Relaxed structures from a DFT study of Pt on Ge's site at the 90° Shockley partial in Ge (Fd-3m)

They can include metastable forms and reference structures, such as a clean host or a free molecule. Learned potentials proposed many of the starting structures, and made any amorphous part.

The defect in the dipole's cell (Ge575Pt), relaxed in r2SCAN:
576
Lattice="19.6666 -19.7399 -0.006 21.9507 19.7399 -0.0039 0 0 16.0607" pbc="T T T"
Ge 17.176 -13.563 0.044
Ge 24.102 -13.558 0.037
Ge 19.49 -12.74 0.034
Ge 26.369 -12.688 0.027
Ge 12.453 -10.287 0.031
Ge 14.791 -9.451 -0.004
Ge 10.131 -6.042 0.047
Ge 32.071 6.04 0.044
Ge 34.401 6.945 0.047
Ge 27.414 9.456 -0.003
Ge 29.753 10.288 0.03
Ge 15.818 12.742 0.004
Ge 22.711 12.746 0.034
Ge 18.098 13.573 0.033
Ge 25.023 13.568 0.045
Ge 21.933 -16.855 0.096
Ge 17.276 -16.025 0.084
Ge 7.8 -6.946 0.052
Ge 10.12 -3.518 0.069
Ge 33.16 -2.997 0.111
Ge 5.274 -2.868 0.111
Ge 36.915 2.873 0.095
Ge 9.039 3.032 0.113
Ge 32.068 3.51 0.073
Ge 4.536 3.729 0.098
Ge 17.996 16.024 0.091
Ge 24.918 16.029 0.089
Ge 20.266 16.868 0.09
Ge 39.579 -0.416 0.16
Ge 2.582 0.424 0.195
Ge 37.194 0.407 0.211
Ge 4.938 -0.408 0.264
Ge 9.488 0.654 0.545
Ge 32.687 -0.633 0.603
Ge 11.865 0.67 1.487
Ge 30.322 -0.654 1.551
Ge 16.451 -0.411 1.761
Ge 23.39 -0.404 1.839
Ge 18.813 0.417 1.825
Ge 25.743 0.425 1.79
Ge 29.774 -10.225 1.936
Ge 32.087 -7.093 1.936
Ge 25.225 -6.99 1.941
Ge 20.662 -6.161 1.941
Ge 27.524 -6.188 1.921
Ge 27.581 -3.75 1.886
Ge 20.772 -3.699 1.902
Ge 13.73 -3.627 1.896
Ge 29.89 -3.04 1.876
Ge 16.133 -2.861 1.89
Ge 23.103 -2.857 1.894
Ge 19.1 2.871 1.887
Ge 26.068 2.874 1.902
Ge 12.307 3.052 1.86
Ge 28.467 3.647 1.916
Ge 21.435 3.708 1.9
Ge 14.62 3.759 1.873
Ge 14.677 6.2 1.914
Ge 21.544 6.17 1.941
Ge 16.975 7.011 1.932
Ge 10.119 7.102 1.935
Ge 12.431 10.235 1.943
Ge 20.657 -13.563 2.048
Ge 15.992 -12.745 2.047
Ge 22.951 -12.733 2.038
Ge 15.969 -10.272 2.009
Ge 22.913 -10.277 1.992
Ge 18.298 -9.454 1.994
Ge 11.287 -9.424 2.041
Ge 25.204 -9.435 1.98
Ge 18.333 -6.988 1.951
Ge 11.303 -6.913 2.042
Ge 34.354 -6.238 2.032
Ge 13.662 -6.114 1.956
Ge 28.539 6.129 1.966
Ge 7.848 6.257 2.046
Ge 30.901 6.918 2.041
Ge 23.874 6.996 1.952
Ge 30.918 9.429 2.039
Ge 16.993 9.461 1.968
Ge 23.907 9.462 1.994
Ge 19.289 10.287 1.99
Ge 26.237 10.28 2.009
Ge 19.249 12.742 2.034
Ge 26.213 12.754 2.046
Ge 21.542 13.573 2.045
Ge 18.47 -16.849 2.099
Ge 20.764 -16.02 2.093
Ge 13.667 -13.586 2.064
Ge 6.588 -6.147 2.066
Ge 34.294 -3.808 2.096
Ge 6.508 -3.671 2.104
Ge 36.518 -2.885 2.106
Ge 8.826 -2.768 2.115
Ge 33.378 2.779 2.12
Ge 5.686 2.897 2.115
Ge 35.697 3.679 2.095
Ge 7.908 3.826 2.109
Ge 21.434 16.03 2.092
Ge 23.726 16.858 2.102
Ge 1.452 -0.419 2.184
Ge 40.709 0.424 2.165
Ge 36.153 -0.434 2.282
Ge 6.051 0.445 2.293
Ge 8.431 -0.324 2.481
Ge 33.779 0.344 2.505
Ge 12.931 -0.309 3.572
Ge 29.271 0.321 3.62
Ge 15.332 0.429 3.745
Ge 19.926 -0.415 3.844
Ge 26.875 -0.414 3.766
Ge 28.627 -9.444 3.946
Ge 28.629 -7.026 3.93
Ge 30.944 -6.322 3.93
Ge 24.114 -6.145 3.944
Ge 30.946 -3.921 3.901
Ge 17.281 -3.696 3.905
Ge 24.218 -3.687 3.904
Ge 19.64 -2.871 3.905
Ge 26.535 -2.861 3.884
Ge 12.56 -2.76 3.895
Ge 22.277 0.43 3.851
Ge 29.644 2.773 3.909
Ge 15.67 2.877 3.874
Ge 22.563 2.884 3.908
Ge 17.988 3.704 3.897
Ge 24.922 3.71 3.914
Ge 11.257 3.933 3.894
Ge 18.088 6.167 3.938
Ge 11.261 6.334 3.93
Ge 13.576 7.036 3.93
Ge 19.495 -12.735 4.05
Ge 26.369 -12.689 4.041
Ge 12.454 -10.282 4.048
Ge 19.462 -10.273 4.007
Ge 26.337 -10.255 3.992
Ge 14.793 -9.448 4.012
Ge 21.772 -9.445 3.995
Ge 14.824 -6.963 3.969
Ge 21.804 -6.984 3.954
Ge 17.178 -6.163 3.954
Ge 25.027 6.176 3.958
Ge 20.403 6.995 3.953
Ge 27.38 6.979 3.976
Ge 13.579 9.454 3.95
Ge 20.433 9.455 3.992
Ge 27.411 9.461 4.015
Ge 15.868 10.268 3.989
Ge 22.744 10.283 4.006
Ge 29.753 10.288 4.048
Ge 15.838 12.7 4.036
Ge 22.71 12.745 4.046
Ge 18.105 13.567 4.05
Ge 21.932 -16.855 4.109
Ge 17.288 -16.018 4.102
Ge 17.184 -13.557 4.06
Ge 24.102 -13.558 4.052
Ge 7.799 -6.946 4.069
Ge 10.131 -6.041 4.063
Ge 10.12 -3.517 4.085
Ge 33.166 -3.015 4.116
Ge 5.275 -2.868 4.123
Ge 36.933 2.88 4.115
Ge 9.038 3.029 4.128
Ge 32.085 3.53 4.088
Ge 4.536 3.729 4.111
Ge 32.074 6.05 4.062
Ge 34.407 6.953 4.064
Ge 25.022 13.567 4.058
Ge 18.006 16.02 4.104
Ge 24.919 16.029 4.101
Ge 20.274 16.865 4.11
Ge 39.63 -0.414 4.195
Ge 2.579 0.423 4.198
Ge 4.935 -0.408 4.27
Ge 37.279 0.421 4.254
Ge 32.718 -0.641 4.566
Ge 9.485 0.651 4.561
Ge 30.351 -0.654 5.542
Ge 11.862 0.669 5.504
Ge 16.451 -0.411 5.78
Ge 18.813 0.419 5.847
Ge 25.765 0.425 5.799
Ge 32.087 -7.089 5.947
Ge 27.529 -6.182 5.933
Ge 20.775 -3.697 5.916
Ge 27.589 -3.742 5.897
Ge 13.729 -3.627 5.913
Ge 29.903 -3.038 5.886
Ge 16.133 -2.861 5.907
Ge 23.107 -2.855 5.907
Ge 23.405 -0.403 5.85
Ge 19.099 2.873 5.904
Ge 26.076 2.875 5.914
Ge 12.306 3.051 5.877
Ge 28.477 3.643 5.922
Ge 21.434 3.71 5.921
Ge 14.619 3.758 5.892
Ge 14.677 6.198 5.935
Ge 10.118 7.101 5.95
Ge 15.971 -10.27 6.024
Ge 22.916 -10.273 6.008
Ge 29.774 -10.225 5.95
Ge 18.3 -9.452 6.009
Ge 25.207 -9.431 5.995
Ge 18.335 -6.986 5.966
Ge 25.229 -6.986 5.955
Ge 20.665 -6.159 5.957
Ge 34.361 -6.249 6.043
Ge 13.662 -6.114 5.973
Ge 28.543 6.126 5.977
Ge 21.542 6.172 5.958
Ge 16.977 7.004 5.955
Ge 23.873 6.998 5.971
Ge 16.998 9.451 5.996
Ge 23.906 9.464 6.011
Ge 12.431 10.238 5.955
Ge 19.292 10.283 6.006
Ge 26.235 10.282 6.027
Ge 19.257 12.736 6.048
Ge 18.482 -16.846 6.116
Ge 20.771 -16.015 6.11
Ge 13.671 -13.586 6.079
Ge 20.662 -13.559 6.064
Ge 15.995 -12.743 6.063
Ge 22.955 -12.729 6.053
Ge 11.288 -9.424 6.058
Ge 11.303 -6.912 6.059
Ge 6.585 -6.143 6.081
Ge 34.304 -3.821 6.099
Ge 6.505 -3.668 6.12
Ge 36.526 -2.891 6.114
Ge 8.825 -2.767 6.131
Ge 33.387 2.775 6.128
Ge 5.683 2.896 6.131
Ge 35.704 3.68 6.111
Ge 7.906 3.825 6.123
Ge 7.847 6.257 6.06
Ge 30.905 6.914 6.062
Ge 30.919 9.427 6.058
Ge 26.21 12.756 6.063
Ge 21.548 13.569 6.061
Ge 21.444 16.026 6.106
Ge 23.733 16.857 6.117
Ge 1.482 -0.418 6.204
Ge 40.76 0.432 6.186
Ge 36.176 -0.437 6.28
Ge 6.042 0.444 6.308
Ge 8.425 -0.324 6.496
Ge 33.804 0.336 6.474
Ge 12.929 -0.309 7.588
Ge 29.3 0.329 7.627
Ge 26.9 -0.412 7.777
Ge 15.328 0.427 7.761
Ge 28.632 -7.022 7.943
Ge 30.945 -6.317 7.942
Ge 30.957 -3.917 7.913
Ge 17.284 -3.695 7.921
Ge 24.221 -3.683 7.916
Ge 19.645 -2.869 7.92
Ge 26.538 -2.856 7.894
Ge 12.558 -2.76 7.911
Ge 19.942 -0.414 7.862
Ge 22.302 0.427 7.873
Ge 29.655 2.778 7.918
Ge 15.669 2.874 7.891
Ge 22.572 2.883 7.924
Ge 17.987 3.702 7.916
Ge 24.933 3.704 7.932
Ge 11.256 3.935 7.909
Ge 11.26 6.338 7.946
Ge 13.575 7.043 7.947
Ge 19.464 -10.272 8.022
Ge 26.338 -10.253 8.007
Ge 14.793 -9.45 8.027
Ge 21.775 -9.443 8.01
Ge 28.628 -9.441 7.959
Ge 14.825 -6.964 7.985
Ge 21.807 -6.982 7.969
Ge 17.178 -6.163 7.969
Ge 24.118 -6.142 7.958
Ge 18.09 6.162 7.958
Ge 25.031 6.172 7.974
Ge 20.402 6.996 7.971
Ge 27.384 6.971 7.991
Ge 13.576 9.465 7.968
Ge 20.434 9.456 8.011
Ge 27.413 9.457 8.03
Ge 15.866 10.277 8.011
Ge 22.745 10.284 8.024
Ge 21.934 -16.854 8.128
Ge 17.292 -16.017 8.117
Ge 17.187 -13.557 8.075
Ge 24.103 -13.557 8.068
Ge 19.497 -12.734 8.065
Ge 26.37 -12.687 8.057
Ge 12.455 -10.285 8.064
Ge 7.797 -6.942 8.083
Ge 10.13 -6.04 8.078
Ge 10.118 -3.516 8.1
Ge 33.181 -3.023 8.112
Ge 5.274 -2.867 8.142
Ge 36.941 2.874 8.127
Ge 9.037 3.032 8.143
Ge 32.1 3.502 8.112
Ge 4.537 3.73 8.129
Ge 32.08 6.034 8.082
Ge 34.407 6.948 8.078
Ge 29.751 10.294 8.06
Ge 15.836 12.715 8.058
Ge 22.711 12.746 8.065
Ge 18.111 13.562 8.06
Ge 25.022 13.569 8.077
Ge 18.018 16.009 8.108
Ge 24.919 16.03 8.12
Ge 20.282 16.863 8.119
Ge 39.656 -0.413 8.193
Ge 2.581 0.424 8.227
Ge 37.32 0.421 8.238
Ge 4.936 -0.407 8.296
Ge 32.778 -0.641 8.543
Ge 9.482 0.653 8.576
Ge 30.411 -0.637 9.542
Ge 11.86 0.669 9.518
Ge 16.451 -0.412 9.793
Ge 25.817 0.416 9.832
Ge 27.533 -6.174 9.944
Ge 20.78 -3.697 9.931
Ge 27.593 -3.735 9.905
Ge 13.73 -3.627 9.927
Ge 29.901 -3.009 9.883
Ge 16.133 -2.862 9.921
Ge 23.117 -2.856 9.924
Ge 23.437 -0.406 9.875
Ge 18.813 0.417 9.858
Ge 19.101 2.871 9.919
Ge 26.09 2.87 9.933
Ge 12.305 3.051 9.892
Ge 28.492 3.63 9.945
Ge 21.436 3.71 9.933
Ge 14.618 3.758 9.905
Ge 14.677 6.199 9.948
Ge 15.965 -10.28 10.038
Ge 22.918 -10.273 10.023
Ge 29.776 -10.215 9.966
Ge 18.296 -9.458 10.024
Ge 25.209 -9.428 10.01
Ge 32.085 -7.064 9.968
Ge 18.333 -6.99 9.981
Ge 25.233 -6.983 9.97
Ge 20.665 -6.161 9.972
Ge 13.662 -6.114 9.987
Ge 28.548 6.118 9.994
Ge 21.544 6.172 9.973
Ge 16.976 7.005 9.971
Ge 23.874 6.997 9.985
Ge 10.12 7.108 9.966
Ge 16.997 9.453 10.012
Ge 23.907 9.463 10.026
Ge 12.43 10.254 9.974
Ge 19.291 10.286 10.024
Ge 26.236 10.281 10.041
Ge 18.476 -16.85 10.135
Ge 20.768 -16.018 10.128
Ge 13.659 -13.612 10.091
Ge 20.661 -13.561 10.08
Ge 15.986 -12.759 10.077
Ge 22.954 -12.729 10.069
Ge 11.288 -9.423 10.071
Ge 11.303 -6.912 10.073
Ge 34.356 -6.222 10.068
Ge 6.586 -6.145 10.097
Ge 34.292 -3.777 10.133
Ge 6.506 -3.669 10.137
Ge 36.542 -2.901 10.111
Ge 8.825 -2.767 10.148
Ge 5.686 2.899 10.147
Ge 35.687 3.639 10.123
Ge 7.908 3.829 10.14
Ge 7.849 6.262 10.076
Ge 30.903 6.925 10.065
Ge 30.918 9.434 10.067
Ge 19.253 12.741 10.067
Ge 26.211 12.755 10.078
Ge 21.545 13.572 10.079
Ge 21.438 16.029 10.125
Ge 23.728 16.86 10.137
Ge 1.465 -0.416 10.23
Ge 36.244 -0.448 10.249
Ge 40.731 0.425 10.216
Ge 33.384 2.668 10.152
Ge 6.047 0.446 10.327
Ge 8.428 -0.323 10.514
Ge 33.881 0.177 10.522
Ge 12.929 -0.309 11.601
Ge 29.439 0.292 11.7
Ge 26.973 -0.434 11.811
Ge 15.328 0.428 11.774
Ge 30.955 -3.82 11.935
Ge 17.285 -3.696 11.935
Ge 24.23 -3.686 11.934
Ge 19.645 -2.871 11.933
Ge 26.556 -2.869 11.92
Ge 12.559 -2.76 11.926
Ge 19.936 -0.416 11.87
Ge 22.294 0.427 11.875
Ge 29.675 2.767 11.943
Ge 15.67 2.875 11.904
Ge 22.572 2.883 11.936
Ge 17.988 3.701 11.929
Ge 24.933 3.705 11.942
Ge 11.256 3.936 11.924
Ge 19.46 -10.276 12.037
Ge 26.348 -10.238 12.022
Ge 14.794 -9.449 12.041
Ge 21.772 -9.446 12.025
Ge 28.641 -9.415 11.974
Ge 14.826 -6.963 11.999
Ge 21.807 -6.984 11.984
Ge 28.648 -6.987 11.959
Ge 17.179 -6.164 11.983
Ge 30.965 -6.249 11.96
Ge 24.12 -6.145 11.974
Ge 18.091 6.162 11.972
Ge 25.031 6.172 11.987
Ge 11.26 6.339 11.961
Ge 13.575 7.042 11.959
Ge 20.403 6.996 11.985
Ge 27.385 6.971 12.003
Ge 13.575 9.464 11.979
Ge 20.434 9.457 12.026
Ge 27.414 9.456 12.043
Ge 15.863 10.278 12.023
Ge 22.745 10.284 12.038
Ge 21.936 -16.852 12.143
Ge 17.28 -16.027 12.134
Ge 17.177 -13.565 12.091
Ge 24.108 -13.551 12.083
Ge 19.491 -12.739 12.081
Ge 26.376 -12.676 12.072
Ge 12.458 -10.284 12.076
Ge 7.799 -6.946 12.099
Ge 10.13 -6.041 12.093
Ge 10.119 -3.517 12.115
Ge 33.163 -2.826 12.101
Ge 36.923 2.86 12.144
Ge 32.092 3.534 12.084
Ge 4.54 3.734 12.144
Ge 32.079 6.055 12.076
Ge 34.407 6.95 12.087
Ge 29.753 10.289 12.076
Ge 15.83 12.719 12.071
Ge 22.71 12.746 12.08
Ge 18.105 13.568 12.082
Ge 25.022 13.568 12.092
Ge 18.003 16.017 12.128
Ge 24.918 16.03 12.136
Ge 20.271 16.864 12.141
Ge 5.274 -2.868 12.158
Ge 39.616 -0.416 12.236
Ge 2.58 0.425 12.243
Ge 9.038 3.032 12.159
Ge 4.936 -0.407 12.311
Ge 37.252 0.398 12.288
Pt 32.562 -0.481 12.476
Ge 9.485 0.653 12.591
Ge 11.863 0.67 13.533
Ge 30.428 -0.643 13.751
Ge 16.451 -0.412 13.806
Ge 25.792 0.415 13.816
Ge 27.589 -3.754 13.942
Ge 20.777 -3.699 13.944
Ge 13.73 -3.628 13.941
Ge 16.133 -2.862 13.935
Ge 23.113 -2.858 13.936
Ge 23.42 -0.408 13.871
Ge 18.813 0.416 13.87
Ge 19.101 2.87 13.932
Ge 26.084 2.868 13.941
Ge 12.307 3.052 13.906
Ge 21.435 3.709 13.946
Ge 14.62 3.759 13.92
Ge 22.914 -10.277 14.038
Ge 29.774 -10.214 13.979
Ge 18.294 -9.461 14.039
Ge 25.205 -9.434 14.026
Ge 32.076 -7.068 13.972
Ge 18.332 -6.992 13.996
Ge 25.227 -6.992 13.987
Ge 20.663 -6.163 13.986
Ge 27.525 -6.186 13.969
Ge 34.329 -6.186 14.049
Ge 13.662 -6.115 14.002
Ge 29.885 -3.013 13.954
Ge 28.485 3.634 13.95
Ge 28.547 6.12 14.006
Ge 14.677 6.2 13.962
Ge 21.544 6.171 13.987
Ge 16.976 7.006 13.984
Ge 23.874 6.997 13.999
Ge 10.12 7.109 13.979
Ge 16.996 9.455 14.025
Ge 23.907 9.463 14.041
Ge 12.429 10.252 13.98
Ge 19.29 10.287 14.039
Ge 18.474 -16.85 14.148
Ge 20.766 -16.019 14.141
Ge 13.648 -13.61 14.106
Ge 20.658 -13.563 14.094
Ge 15.979 -12.762 14.092
Ge 22.952 -12.732 14.084
Ge 15.962 -10.282 14.054
Ge 11.288 -9.426 14.085
Ge 11.304 -6.914 14.087
Ge 6.587 -6.145 14.112
Ge 34.264 -3.722 14.107
Ge 36.521 -2.89 14.141
Ge 33.32 2.754 14.131
Ge 35.671 3.641 14.134
Ge 7.849 6.262 14.091
Ge 30.907 6.913 14.081
Ge 30.92 9.426 14.084
Ge 26.237 10.281 14.055
Ge 19.252 12.742 14.084
Ge 26.212 12.754 14.093
Ge 21.545 13.571 14.094
Ge 21.435 16.027 14.14
Ge 6.506 -3.669 14.151
Ge 8.825 -2.767 14.162
Ge 1.466 -0.418 14.245
Ge 40.732 0.427 14.23
Ge 5.687 2.899 14.162
Ge 7.909 3.829 14.154
Ge 23.726 16.858 14.151
Ge 36.05 -0.461 14.28
Ge 6.048 0.446 14.341
Ge 8.429 -0.323 14.528
Ge 33.583 0.265 14.497
Ge 12.931 -0.31 15.616
Ge 29.23 0.327 15.699
Ge 26.854 -0.421 15.829
Ge 15.329 0.427 15.788
Ge 17.283 -3.697 15.949
Ge 19.644 -2.871 15.948
Ge 26.528 -2.869 15.934
Ge 12.559 -2.76 15.94
Ge 19.935 -0.416 15.883
Ge 22.293 0.427 15.886
Ge 15.67 2.875 15.918
Ge 22.569 2.882 15.949
Ge 17.988 3.701 15.943
Ge 11.258 3.937 15.938
Ge 26.337 -10.255 16.038
Ge 21.77 -9.448 16.04
Ge 28.627 -9.442 15.992
Ge 14.824 -6.965 16.014
Ge 21.803 -6.987 16
Ge 28.629 -7.025 15.979
Ge 30.945 -6.323 15.983
Ge 17.178 -6.164 15.998
Ge 24.113 -6.148 15.989
Ge 30.948 -3.925 15.957
Ge 24.213 -3.69 15.953
Ge 29.625 2.772 15.969
Ge 24.93 3.705 15.953
Ge 18.091 6.162 15.985
Ge 25.031 6.172 16
Ge 11.261 6.34 15.974
Ge 13.575 7.045 15.972
Ge 20.403 6.996 15.999
Ge 27.384 6.972 16.017
Ge 13.574 9.467 15.99
Ge 20.434 9.456 16.04
Ge 15.857 10.295 16.024
Ge 19.459 -10.277 16.052
Ge 22.745 10.284 16.053
